Simulation summary

Q: What does r2SCAN give for rhombohedral Al$_2$S$_3$ (space group R-3c)?
A: The shear modulus is 60.4 GPa and the Young's modulus is 152 GPa.

Task: estimate the r2SCAN+rVV10 result for monoclinic La$_2$Be$_3$B$_6$O$_{15}$ (space group Cc).
Answer: shear modulus 120 GPa and Young's modulus 290 GPa

Q: What does r2SCAN+rVV10 give for Cu2WTe4 (space group I-42m)?
A: The shear modulus is 18 GPa and the Young's modulus is 44 GPa.

Q: What does r2SCAN+U give for Tl2V3O7 (space group P31c)?
A: The shear modulus is 13 GPa and the Young's modulus is 36 GPa.

Q: What does r2SCAN give for triclinic Ni$_3$CoO$_7$ (space group P-1)?
A: The shear modulus is 108 GPa and the Young's modulus is 277 GPa.

Task: estimate the r2SCAN+rVV10 result for BaGe2Te5 (space group Fd-3m).
Answer: shear modulus 12 GPa and Young's modulus 30 GPa

Q: What does r2SCAN+rVV10 give for cubic Ba$_3$PbS$_4$ (space group Pm-3m)?
A: The shear modulus is 26 GPa and the Young's modulus is 67 GPa.

Q: What does r2SCAN give for orthorhombic K$_3$GaI$_6$ (space group Cmc2$_1$)?
A: The shear modulus is 2 GPa and the Young's modulus is 6 GPa.

Q: What does r2SCAN give for tetragonal Ni$_2$GaAl$_2$ (space group I4mm)?
A: The shear modulus is 58 GPa and the Young's modulus is 154 GPa.

Q: What does r2SCAN give for Heusler ScPd2Al (space group Fm-3m)?
A: The shear modulus is 45 GPa and the Young's modulus is 121 GPa.

Task: estimate the r2SCAN+rVV10 result for monoclinic AgP$_2$ (space group P2$_1$/c).
Answer: shear modulus 19 GPa and Young's modulus 52 GPa

Task: estimate the r2SCAN+U result for triclinic Cs$_4$NiVO$_6$ (space group P-1).
Answer: shear modulus 7 GPa and Young's modulus 19 GPa